Computed values

compound & case & functional & remark & result \\
\hline
conversion of adsorbed MoHCl₃ and adsorbed hydrogen into adsorbed MoCl₃ and adsorbed H₂ on Mo(110) & - & r2SCAN+rVV10//rev-vdW-DF2 & this method puts whole depositions too far uphill & reaction energy (each species adsorbed separately) 1.63 eV \\
bare (0001) face of ruthenium & reaction BuSH → C4H9S* + H* (by C-H scission; BuSH = butanethiol), supercell area of 1.01 nm² & RPBE//r2SCAN+rVV10 & not checked against measurements & reaction energy (from the separated reactants to the adsorbed products, with the surface annealed) -0.45 eV \\